DFT results

[rev-vdW-DF2] adlayer of NiCp on Al-terminated Ni2Al3(10-11), cell cross-section 1.93 nm^2 (remark: not checked against measurements): E_f per adsorbate at 0.5 nm⁻² (average, referenced to Ni(s), CH4(g) and H2(g)) = 3.53 eV, E_f per adsorbate at 1.0 nm⁻² (average, referenced to Ni(s), CH4(g) and H2(g)) = 3.53 eV, E_f per adsorbate at 1.6 nm⁻² (average, referenced to Ni(s), CH4(g) and H2(g)) = 3.53 eV, E_f per adsorbate at 2.1 nm⁻² (average, referenced to Ni(s), CH4(g) and H2(g)) = 3.53 eV, E_f per adsorbate at 2.6 nm⁻² (average, referenced to Ni(s), CH4(g) and H2(g)) = 3.69 eV, E_f per adsorbate at 3.1 nm⁻² (average, referenced to Ni(s), CH4(g) and H2(g)) = 3.88 eV
[RPBE//rev-vdW-DF2] atomic-F-covered Al-terminated D023-ZrAl3(110) surface, cell cross-section 1.47 nm^2 (remark: not checked against measurements; the surface itself rearranges; lies above a mixture of thinner and denser layers in rev-vdW-DF2): integral formation energy per adsorbate at 8.2 nm⁻², referred to gaseous F2 = -4.08 eV, integral formation energy per adsorbate at 10.2 nm⁻², referred to gaseous F2 = -4.10 eV, integral formation energy per adsorbate at 12.2 nm⁻², referred to gaseous F2 = -4.13 eV